Compound & Symmetry & Method & Result \\
\hline
triclinic Pb$_2$HfZrO$_6$ & #1 & PBEsol & mean Hf–neighbor distance (6 nearest neighbors) 2.088 Å \\
monoclinic Sn$_2$HfSiS$_2$Se$_6$ & #8 & r2SCAN+D3(BJ) & mean Hf–neighbor distance (6 nearest neighbors) 2.672 Å; mean Si–neighbor distance (6 nearest neighbors) 2.616 Å \\